First-principles data

[PBEsol on HSE06 geometries] rutile GeO2 (P4_2/mnm), Al–Al complex (Al_Ge–Al_Ge), charge 0, spin 1, about Cs symmetry, nucleus: Ge with 6 O at 1.83 to 1.97 Å, 1.97 Å from the atom with the most spin (remark: not a gapped ground state in this method): quadrupole coupling eQVzz/h of ⁷³Ge = 16.3 MHz, net spin on the atom (in its Voronoi cell) = -0.006 electrons